First-principles data

When Ni7UO2(BO4)2(BO3)2 in Pnnm, orthorhombic is calculated with r²SCAN+U, the formation enthalpy is -2.04 eV/atom. When C12H10Cu3N36O2 in P-1 is calculated with hybrid DFT (HSE06), the largest absolute integrated magnetization in any Cu atomic sphere is 0.75 μB.